2H-WSe2 (P63/mmc), N on Se's site next to a vacancy of Se, 2H polytype, at the measured lattice, charge -1, atom: Se with 3 W at 2.49 to 2.52 Å, 3.5 Å from the defect by PBEsol ΔSCF on r²SCAN geometries (remark: such values missed their lab check, which had only other elements; the ground state's spin is unsure) → binding-energy shift of the Se 3d photoemission peak from its position in the defect-free material -0.46 eV